Simulation summary

- ordered SbGa0.5Al0.5N2 (space group P3m1, trigonal): DFT-LDA average DOS within approximately ±0.4 eV of the Fermi level 0.229 states/eV per atom
- Ni3Pt2CoSi6 (space group P4mm, tetragonal), (001) in-plane biaxial strain of -1%: DFT (PBEsol) average DOS within approximately ±0.4 eV of the Fermi level 0.291 states/eV per atom, strain energy 2.439 meV per atom, avg. in-plane stress (+ = tension) -3.105 GPa